Computed values

Within PBEsol on r2SCAN geometries, vacancy-assisted Sb migration in TiN (space group Fm-3m) (on N's site, paired with a vacancy of N, rich limits set by the pure elements or spontaneous vacancies, ignoring other compounds) (remark: the same calculation in r2SCAN missed its lab check; diffusion in real samples may be far faster) is found to have an activation energy of diffusion with equilibrium vacancies, Ti-rich of 2.84 eV and an activation energy of diffusion with equilibrium vacancies, N-rich of 5.38 eV.
transfer of CH2CHCH2 from adsorbed Ni(CH2CHCH2) to the Ni(111) surface, leaving a Ni adatom was studied in r2SCAN+rVV10//rev-vdW-DF2 (remark: this method puts whole depositions too far uphill), where its reaction energy for separately adsorbed reactants and products equals -0.05 eV.
Within hybrid DFT (HSE06), one Cl atom replacing one O atom in amorphous In-Ga-Zn oxide (In:Ga:Zn atomic ratio 1:1:2) (mean over sites) (remark: a learned potential made the glass; not checked against measurements; the sites that gave a value needn't be typical) is found to have an O-vacancy filling reaction energy vs. ½Cl2 (q_empty = 0, q_filled = +1, EF at CBM, favorable below zero) of -1.69 eV.
Within PBEsol (partly with r2SCAN force constants) + T-matrix and Boltzmann transport, Mn on the Ga site in α-Ga2O3 (space group R-3c) (charge +1, 3 unpaired electrons, no free-carrier scattering, 1e20 defects/cm³, averaged over directions) (remark: the same calculation in r2SCAN missed its lab check on dopants that give free carriers; the defect's scattering is probably a little low; leaves out scattering by the defect's spin or reorientation) is found to have a κph at 300 K for a 20 nm phonon-boundary scattering length of 5.52 W/mK, a κph at 300 K for a 100 nm phonon-boundary scattering length of 8.47 W/mK and a κph at 300 K for a 1000 nm phonon-boundary scattering length of 12.4 W/mK.